Compound	Space group	System	Theory	Remark	Result
AgCl6LiMnPb	R3	-	r2SCAN	-	magnetic moment 0.5 μB/atom
FSeY	Pnma	neutral H at an interstitial site (H_i), 24-atom supercell, referenced to the pure elements	OFR2	doubtful: it includes the strain energy of another functional's geometry	formation energy 2.0 eV
ordered In0.2Al0.8N(100)	I-4	slab thickness = 3.5 Å	HSE06	-	surface energy 3.4 J/m2
SrYAuSe3	P21/m	-	r2SCAN	-	electron effective mass 0.28 m_e